WC run on TiWCN (space group R3m, No. 160) finished: density of states within about 0.2 eV of the Fermi level = 0.341 states/eV per atom, mean Fermi velocity = 6.175 10⁵ m/s
RPBE run on BaCaHf2O6 (space group Imm2, No. 44) (remark: doubtful) finished: hole mass (harmonic mean over directions) = 2.381 m_e
PET-OMat-S (machine-learned potential) run on Ag2CdHgAs2S6 (space group P1) finished: energy of formation = -0.20 eV/atom
PBE+D3(BJ) run on TiS2 (space group P-3m1, No. 164), fixed SnS2 cell finished: elastic constant C33 = 5.37 GPa, elastic constant C44 = 8.12 GPa, Poisson's ratio (Hill average) = -0.024